ωB97M-V/SMD//B3LYP-D4 run on aqueous-phase scission of the tin–oxygen bond in SnF3-OSn(OH)3 (a molecular model for SnO2) by H2O2 (whose oxygen–oxygen bond stays intact), 3 added explicit waters, c(etchant) = 1 mol/L, via initial addition of the new group to the metal (remark: this method missed its lab check; includes the metal's uptake of water; the metal may hold too few waters; forms with a further bridge, which can be much lower, were left out) finished: electronic energy change from the isolated reactants to the product complex = -210.3 kJ mol⁻¹
ωB97M-V/SMD//B3LYP-D4 run on the aqueous cleavage of the Ge-Ge bond of Ge(OH)3-GeH3 (a cluster model of germanium) by HF2⁻ with NH4⁺, 3 further explicit waters, etchant at 1 mol/L, its parts already together, associative path (remark: this method missed its lab check) finished: electronic energy change from the isolated reactants to the product complex = -71.8 kJ mol⁻¹